Pd2 Se3 Te1 [Pc], point defect Se_Pd⁰ (next to 4 Se and 2 Te), supercell size: 24 atoms; PBEsol; mean outward shift of the defect site's first shell of neighbours: 0.144 Å; largest shift of a host atom: 0.470 Å
Cu4 Hf3 Si2 [P6̄2m], point defect V_Si⁰, supercell size: 27 atoms; r2SCAN; mean outward shift of the defect site's first shell of neighbours: 0.040 Å; largest shift of a host atom: 0.043 Å